Calculated properties

When M'-type TaYO<sub>4</sub> is calculated with AM05, the hole mass (harmonic mean over directions) is 1.921 m_e.
When BaBi2HfO6 [R3] (+2.25% shear strain between [0001] and [1-100]) is calculated with DFT (LDA) (remark: doubtful), the hole mass (harmonic mean over directions) is 2.042 m_e.
When C<sub>18</sub>H<sub>12</sub>F<sub>4</sub> [No. 2] (+2% uniaxial strain along [010]) is calculated with rVV10 (remark: doubtful), the hole mass (harmonic mean over directions) is 0.566 m_e.
We ran AM05 on GaNa<sub>3</sub>I<sub>4</sub> [No. 139] and found that its hole mass (harmonic mean over directions) is 0.348 m_e.
We ran DFT (LDA) on ordered K<sub>1.75</sub>Na<sub>0.25</sub>O [No. 44] (remark: doubtful) and found that its hole mass (harmonic mean over directions) is 4.499 m_e.
We ran DFT-PBEsol on MgCa<sub>2</sub>BaSi<sub>2</sub>O<sub>8</sub> [No. 164] (remark: doubtful) and found that its hole mass (harmonic mean over directions) is 1.804 m_e.
We ran r2SCAN+D3(BJ) on C<sub>14</sub>H<sub>8</sub>Se<sub>2</sub> [No. 14] (remark: doubtful: two programs disagree under rVV10) and found that its hole mass (harmonic mean over directions) is 3.392 m_e.
When OF<sub>2</sub> [No. 62] is calculated with DFT (LDA), the hole mass (harmonic mean over directions) is 4.506 m_e.
When Cd<sub>3</sub>Mg<sub>2</sub>S<sub>2</sub>Te<sub>3</sub> [No. 160] is calculated with DFT-r2SCAN, the hole mass (harmonic mean over directions) is 0.364 m_e.
We ran DFT (LDA) on VSc<sub>2</sub>AsO<sub>8</sub> [No. 82] (+2% uniaxial strain along [001], other dimensions held) (remark: doubtful) and found that its hole mass (harmonic mean over directions) is 2.580 m_e.
We ran r2SCAN+D3(BJ)-ATM on C4H8N2O2Se [P-1] (remark: doubtful) and found that its hole mass (harmonic mean over directions) is 3.765 m_e.
When cubic YOH [No. 216] is calculated with DFT-PBEsol, the hole mass (harmonic mean over directions) is 1.714 m_e.
We ran DFT-PBEsol on TlSeS [No. 14] and found that its hole mass (harmonic mean over directions) is 0.437 m_e.
We ran DFT-r2SCAN on B<sub>4</sub>SbAsP<sub>2</sub> [No. 6] and found that its hole mass (harmonic mean over directions) is 0.323 m_e.
When Al<sub>3</sub>Ga<sub>4</sub>SbAs<sub>6</sub> [No. 160] is calculated with TASK, the hole mass (harmonic mean over directions) is 0.285 m_e.
When SnGe<sub>2</sub>Si<sub>3</sub>N<sub>8</sub> [No. 6] is calculated with DFT-r2SCAN, the hole mass (harmonic mean over directions) is 1.385 m_e.